First-principles data

Formula  Symmetry  Theory  Surface energy [J/m²]
TiTe$_5$(041) slab  Cmcm  r²SCAN+D4  0.22
Zn$_3$Se$_2$S(13$\bar{3}$) slab  Cc  r²SCAN+rVV10  0.60
GaTi$_3$N$_2$(10$\bar{1}$1) slab  P6$_3$/mmc  DFT-PBEsol  1.99
BaSrZrSnO$_6$(211) slab  F$\bar{4}$3m  DFT-r2SCAN  1.50